Simulation summary

Crystal  Space group  Method  Remark  YAlO<sub>3</sub>–YGaO<sub>3</sub> mixing energy (R-3c endmembers as reference) [meV/atom]
GaAlY<sub>2</sub>O<sub>6</sub>  R-3  DFT (PBE)  doubtful: the cell and its end members may not have kept one structure  3.359